Formula, Space group, Functional, Mean distance from the Sb site to its 8 nearest neighbours [Å]
Cl1 In1 Sb2 Se4, "C2/m, monoclinic", GGA-PBEsol, 3.061